- reaction AlH2(hfac)* → AlH(hfac)* + H* on Rh(111), hfac: hexafluoroacetylacetonate: harmonic transition-state theory on optB88-vdW//rev-vdW-DF2 (remark: the same calculation in rev-vdW-DF2 missed its lab check on barriers; the barrier may be too low, as DFT didn't follow the whole path) log10(k1/s⁻¹), forward step, T = 200 °C 12.6, log10(k1/s⁻¹), forward step, T = 300 °C 12.7, log10(k1/s⁻¹), forward step, T = 400 °C 12.7, base-10 logarithm of the per-site reverse rate constant in s⁻¹ at 300 °C and unit coverages 6.0, log10 of the reactive sticking probability at 300 °C 0.0